First-principles data

According to r2SCAN+rVV10 with PBEsol's Born charges and ε∞, RP Sr2HfO4 ((001) film at -2% biaxial strain, space group Pbca, the ideal Ruddlesden-Popper cell's axes a ≤ b, single domain at 0 K and fixed strain) (remark: not checked against measurements) has an out-of-plane dielectric constant between fields of ±1 MV/cm of 13.8, a P(1 MV/cm) − P(0) along the film normal of 1.13 μC/cm2 and a capacitive energy density at 1 MV/cm (E ⊥ film plane) of 0.56 J/cm³. According to PBEsol, rutile TiO2 ((101) film strained 25% of the way to the lattice of IrO2, space group P21/c, the ideal rutile cell's axes, single domain at 0 K and fixed strain) (remark: the same calculation in r2SCAN+rVV10 missed its lab check; its symmetry isn't settled; undoped rutile TiO2 comes out much too soft) has an out-of-plane dielectric constant between fields of ±1 MV/cm of 355, a P(1 MV/cm) − P(0) along the film normal of 31.33 μC/cm2 and a capacitive energy density at 1 MV/cm (E ⊥ film plane) of 10.59 J/cm³. At the LDA level, Ca-substituted perovskite SrTiO3 (4 Ca on Sr sites per 8 formula units) (one quasi-random cell, (001) film clamped to the lattice of LaNiO3, space group Pm, pseudocubic axes a ≤ b, single domain at 0 K and fixed strain) (remark: the same calculation in r2SCAN+rVV10 missed its lab check; the perovskite cell's tilts and polarity may come from its cation order; for one orientation of the dopants; the cell is polar, so this may be a frozen ferroelectric's response; omits the quantum motion that keeps real SrTiO3 non-polar) shows an out-of-plane dielectric constant between fields of ±1 MV/cm of 58.9, a P_ind normal to the film (E = 1 MV/cm, stiffer sense) of 4.22 μC/cm2 and a stored energy density at an out-of-plane field of 1 MV/cm in the stiffer direction of 2.03 J/cm³. According to LDA, perovskite LaAlO3 ((110) film at 0% biaxial strain, space group C2/c, pseudocubic axes a ≤ b, single domain at 0 K and fixed strain) (remark: not checked against measurements; its symmetry isn't settled) has an out-of-plane dielectric constant between fields of ±1 MV/cm of 26.7, a P(1 MV/cm) − P(0) along the film normal of 2.27 μC/cm2 and a capacitive energy density at 1 MV/cm (E ⊥ film plane) of 1.14 J/cm³. According to PBEsol, the perovskite phase of CaTiO3 ((110) film at +2% biaxial strain, space group Pna21, pseudocubic axes a ≤ b, single domain at 0 K and fixed strain) (remark: the same calculation in r2SCAN+rVV10 missed its lab check; the cell is polar, so this may be a frozen ferroelectric's response; r2SCAN+rVV10 overestimates undoped CaTiO3's permittivity) has an out-of-plane dielectric constant between fields of ±1 MV/cm of 186, a P(1 MV/cm) − P(0) along the film normal of 16.41 μC/cm2 and a capacitive energy density at 1 MV/cm (E ⊥ film plane) of 7.14 J/cm³. At the LDA level, Ruddlesden-Popper Sr4Ti3O10 with 1 Sr replaced by La and 1 Ti replaced by Al per 2 formula units (lowest arrangement found, stress-free, space group C2, the ideal Ruddlesden-Popper cell's axes a ≤ b, single domain at 0 K and fixed strain) (remark: the same calculation in r2SCAN+rVV10 missed its lab check; the soft mode is very sensitive to the pseudopotentials) shows a secant permittivity along a between ±1 MV/cm of 96.4, a ΔPa at E = 1 MV/cm of 8.44 μC/cm2 and a stored energy density at 1 MV/cm along a of 3.73 J/cm³. According to PBEsol, a SrTiO3/CaHfO3 superlattice (perovskite structure, (111) orientation) (1 and 1 cation planes in turn, stress-free, space group Pc, pseudocubic axes a ≤ b ≤ c, single domain at 0 K and fixed strain) (remark: the same calculation in r2SCAN+rVV10 missed its lab check; the cell is polar, so this may be a frozen ferroelectric's response; omits the quantum motion that keeps real SrTiO3 non-polar) has an out-of-plane dielectric constant between fields of ±1 MV/cm of 51.8, a polarization induced by 1 MV/cm (normal to the layers, in the stiffer sense) of 4.37 μC/cm², an energy density stored at 1 MV/cm (normal to the layers, in the stiffer sense) of 2.16 J/cm³, a polarization induced by 1 MV/cm (normal to the layers, in the softer sense) of 4.62 μC/cm² and an energy density stored at 1 MV/cm (normal to the layers, in the softer sense) of 2.33 J/cm³. According to LDA, a (110)-oriented rock-salt MgO/BeO superlattice (4 and 2 cation planes in turn, stress-free, space group P21, pseudocubic axes a ≤ b, single domain at 0 K and fixed strain) (remark: not checked against measurements; r2SCAN+rVV10 misses the rise in permittivity seen in real (Be,Mg)O films) has an out-of-plane dielectric constant between fields of ±1 MV/cm of 8.89, an out-of-plane ΔP at E = 1 MV/cm of 0.70 μC/cm2 and an out-of-plane ESD at 1 MV/cm of 0.35 J/cm³. According to PBEsol, rutile TiO2 with 1 Be for Ti and 2 interstitial H in 8 formula units (lowest arrangement found, stress-free, space group P1, the ideal rutile cell's axes a ≤ b, single domain at 0 K and fixed strain) (remark: the same calculation in r2SCAN+rVV10 missed its lab check; the rutile cell is partly reconstructed; the cell is polar, so this may be a frozen ferroelectric's response; undoped rutile TiO2 comes out much too soft) has an effective dielectric constant along the b axis over a ±1 MV/cm field range of 71.1, a field-induced polarization at 1 MV/cm along the b axis, for the stiffer field polarity of 6.08 μC/cm2, a stored energy density U under an electric field of 1 MV/cm in the less polarizable sense along b of 3.01 J/cm³, an electric-field-induced polarisation under 1 MV/cm in the more polarisable sense of the b axis of 6.34 μC/cm2 and a b-axis energy storage density (ESD) at 1 MV/cm in the softer sense of 3.20 J/cm³. At the PBEsol level, a rutile cell of 8 TiO2 formula units with 2 Ti replaced with Y and 1 O atom removed (lowest arrangement found, (110) film clamped to the lattice of IrO2, space group Cm, the ideal rutile cell's axes a ≤ b, single domain at 0 K and fixed strain) (remark: the same calculation in r2SCAN+rVV10 missed its lab check; the rutile cell is partly reconstructed; functionals disagree on how polar it is; for one orientation of the dopants; the cell is polar, so this may be a frozen ferroelectric's response; undoped rutile TiO2 comes out much too soft) shows an out-of-plane dielectric constant between fields of ±1 MV/cm of 16.1, a P_ind normal to the film (E = 1 MV/cm, stiffer sense) of 1.33 μC/cm2 and a stored energy density at an out-of-plane field of 1 MV/cm in the stiffer direction of 0.66 J/cm³. According to PBEsol, rutile TiO2 with 4 Al for Ti and 2 O vacancies in 16 formula units (lowest arrangement found, stress-free, space group C2/m, the ideal rutile cell's axes a ≤ b, single domain at 0 K and fixed strain) (remark: the same calculation in r2SCAN+rVV10 missed its lab check; undoped rutile TiO2 comes out much too soft) has a secant permittivity along c between ±1 MV/cm of 50.6, an induced polarisation along the c axis at 1 MV/cm of 4.39 μC/cm2 and a c-axis energy storage density (ESD) at 1 MV/cm of 2.18 J/cm³. At the r2SCAN+rVV10 with PBEsol's Born charges and ε∞ level, Zr-substituted perovskite CaTiO3 (4 Zr on Ti sites per 8 formula units) (one quasi-random cell, stress-free, space group P1, pseudocubic axes a ≤ b ≤ c, single domain at 0 K and fixed strain) (remark: this method missed its lab check; the cell is polar, so this may be a frozen ferroelectric's response; r2SCAN+rVV10 overestimates undoped CaTiO3's permittivity) shows a secant permittivity along a between ±1 MV/cm of 63.9, a field-induced polarization along a at 1 MV/cm (stiffer sense) of 5.42 μC/cm2, a stored energy density at 1 MV/cm along a (stiffer field polarity) of 2.63 J/cm³, an electric-field-induced polarisation at 1 MV/cm along the softer of the ±a directions of 5.73 μC/cm2 and an energy storage density at 1 MV/cm along the a axis, in the softer sense of 2.83 J/cm³.